DFT-r2SCAN run on potassium sodium niobium oxide (K3NaNb4O12) in Im-3m, -1.2% biaxial strain parallel to (111) finished: cell volume per atom = 12.5 Å³/atom
DFT-HSE06 run on potassium beryllium fluoride (KBe2F5) in C2 finished: d_min(F–first shell) = 1.490 angstrom, maximum first-shell F–neighbour separation r_max = 1.573 angstrom